First-principles data

Task: estimate the r2SCAN+rVV10 result for Ga single atom on free-standing 1H-phase MoS₂ monolayer with one Nb dopant occupying one Mo site (where the adatom comes to rest).
Answer: Bader partial charge of gallium 0.67 e, Ga magnetic moment (Hirshfeld) 0.00 μ_B, net magnetic moment (spin) 0 μ_B, closest Ga–S distance 2.64 Å and closest Ga–Nb distance 3.39 Å

Task: estimate the DFT-r2SCAN result for the H-Al pair (Hᵢ–Al_Ga) in wurtzite GaN (P6₃mc) (charge +1, atom: Ga with 4 N at 1.88 to 2.43 Å and 1 H at 1.92 Å, 1.9 Å from the defect).
Answer: ground-state partial charge on gallium from Bader analysis 1.55 e and Bader charge difference Δq of Ga (defective minus pristine crystal) -0.06 e

Task: estimate the DFT-r2SCAN result for N on O's site in InGaZnO4 (P2/m) (Ga and Zn ordered in rows, charge -1, on the O site with 2 Ga at 1.90 Å and 2 Zn at 1.99 to 2.34 Å, atom: Ga with 1 N at 1.87 Å and 4 O at 1.90 to 2.34 Å, 1.9 Å from the defect).
Answer: ground-state partial charge on gallium from Bader analysis 1.83 e and Bader charge difference Δq of Ga (defective minus pristine crystal) -0.10 e

Q: What does r2SCAN on r2SCAN+rVV10 geometries give for a surface Ga atom (bonded to 3 As, and to O of the adsorbate; 0.5 Å below the adsorbate-free surface's top heavy atom) beside intact adsorbed MeOH on bare GaAs (110) substrate (at a coverage of 0.74/nm²)?
A: The Bader effective charge of gallium in the ground state is 0.85 e and the net Bader charge of the core-ionized gallium atom, core-hole charge included is 0.81 e.

Task: estimate the DFT-r2SCAN result for Zr incorporated on the Ga sublattice (Zr_Ga) in β-Ga₂O₃ (C2/m) (charge +1, on the Ga site with 6 O at 1.94 to 2.07 Å, atom: Ga with 4 O at 1.82 to 1.86 Å, 3.3 Å from the defect).
Answer: ground-state partial charge on gallium from Bader analysis 1.92 e and Bader charge difference Δq of Ga (defective minus pristine crystal) 0.01 e

Task: estimate the r2SCAN on r2SCAN+rVV10 geometries result for a Ga atom (bonded to 3 Cl, and to O of the surface) of intact adsorbed GaCl3 on a-Al₂O₃ functionalized with OH at 7.2 groups/nm² (at a coverage of 0.90/nm²) (remark: one small patch, and a learned potential made the glass; the surface is metastable, as it has a lower form; a bond of the surface opens).
Answer: Bader effective charge of gallium in the ground state 1.68 e, net Bader charge of the core-ionized gallium atom, core-hole charge included 2.00 e and Bader electrons gained by the adsorbate upon core-hole creation (overestimates the charge transfer) 0.16

Task: estimate the DFT-r2SCAN result for Ga on Ru's site at the antiphase boundary on (110) in RuAl (Pm-3m) (with a shift of 1/2[1-11], after sliding sideways from the ideal structure).
Answer: net atomic charge of Ga from Bader analysis, site nearest the fault plane -0.36 e, nearest-neighbour distance of Ga at the site closest to the fault plane 2.639 Å, distance between Ga and its closest neighboring atom, far from the fault 2.711 Å and defect relaxation volume away from the fault, in the bulk-like region 2.6 Å³

Q: What does DFT-r2SCAN give for Ga incorporated on the Ni sublattice (Ga_Ni) in NiAl (Pm3̄m)?
A: The partial charge on gallium from Bader analysis is -1.25 e, the Ga magnetic moment is 0.0 μ_B, the Ω_rel is 6.4 Å³, the nearest Ga–Al separation is 2.58 Å and the nearest Ga–Ni separation is 2.84 Å.

Q: What does r2SCAN on r2SCAN+rVV10 geometries give for a Ga atom (bonded to 3 C, and to N of the surface) of intact adsorbed GaMe3 on bare TiN (100) substrate (at a coverage of 0.86/nm²) (remark: the hole is probably overscreened in this small cell)?
A: The net Bader charge of the core-ionized gallium atom, core-hole charge included is 1.54 e and the Bader electrons gained by the adsorbate upon core-hole creation (overestimates the charge transfer) is 0.44.

Q: What does r2SCAN on r2SCAN+rVV10 geometries give for a Ga atom (in CH3Ga; bonded to C, and to 3 Rh of the surface) of reacted GaMe3 (split into CH3Ga (on Rh) and 2 × CH3 (on Rh)) on bare Rh(111) (coverage 1.01 per nm²) (remark: other products may be lower)?
A: The Bader effective charge of gallium in the ground state is 0.82 e, the net Bader charge of the core-ionized gallium atom, core-hole charge included is 0.77 e and the Bader electrons gained by the adsorbate upon core-hole creation (overestimates the charge transfer) is 1.02.

Q: What does r2SCAN+rVV10 give for single Ga atom on freestanding 1H-phase WS₂ monolayer with two S vacancies on opposite faces at nearest sites (where the adatom comes to rest)?
A: The Bader partial charge of gallium is 0.43 e, the Ga magnetic moment (Hirshfeld) is 0.04 μ_B, the net magnetic moment (spin) is 1 μ_B and the closest Ga–W distance is 3.12 Å.

Q: What does DFT-r2SCAN give for O on P's site in zinc-blende GaP (F-43m) (charge -1)?
A: The avg. Bader charge (2 Ga sites, 1.9 Å from defect center) is 1.03 e, the Bader charge on a single Ga atom at 2.1 Å from the defect centre is 0.83 e, the Bader charge on a single Ga atom at 2.9 Å from the defect centre is 0.55 e, the avg. Bader charge (3 P sites, 3.3 Å from defect center) is -0.79 e, the avg. Bader charge (2 P sites, 3.6 Å from defect center) is -0.81 e and the Bader charge on a single Ga atom at 3.8 Å from the defect centre is 0.79 e.

Task: estimate the DFT-r2SCAN result for Ti incorporated on the Ga sublattice (Ti_Ga) in CuAu-I ordered In₀.₅Ga₀.₅As (In and Ga in alternate (001) planes (the real alloy is mostly random), charge +1, atom: Ga with 4 As at 2.46 to 2.51 Å, 4.2 Å from the defect).
Answer: ground-state partial charge on gallium from Bader analysis 0.68 e and Bader charge difference Δq of Ga (defective minus pristine crystal) 0.00 e

Task: estimate the DFT-r2SCAN result for an added Ga atom in a-Si₂N₂O (charge +3 e, most stable site in each amorphous cell, cell-averaged) (remark: a learned potential made the glass; the guest binds to a flaw of the glass in some cells).
Answer: Bader partial charge of gallium 1.77 e and net magnetic moment (spin) 0 μ_B